DFT results

[r2SCAN+rVV10] α-Sr2VO4, +3% biaxial strain in the (001) plane, other dimensions held: magnetic moment = 0.1 μB/atom